Simulation summary

TbAgGa2 [Pnma, No. 62] / r2SCAN meta-GGA / E_f: -0.57 eV per atom